low-quartz SiO2 (0001) surface covered with geminal silanols at 9.7 OH groups per nm², etch step (*O)SiF3 + Cl2(g) → *OCl + SiClF3(g) (Cl2 breaking the last Si-O back bond; once the site has reacted with 1 HF), lateral cell size: 1.44 nm² by transition-state theory on r2SCAN+rVV10 (remark: this method missed its lab check on barriers; a lower path may exist) → log10(r/s⁻¹) for barrier crossing per vacant site from the gas at 1 Torr and 25 °C -44.8, log10(r/s⁻¹) for barrier crossing per vacant site from the gas at 1 Torr and 250 °C -24.8, log10(r/s⁻¹) for barrier crossing per vacant site from the gas at 1 Torr and 600 °C -14.1, log10 of the elementary-step rate constant in s⁻¹ from the adsorbed state at T = 25 °C -38.3, log10 of the elementary-step rate constant in s⁻¹ from the adsorbed state at T = 250 °C -17.2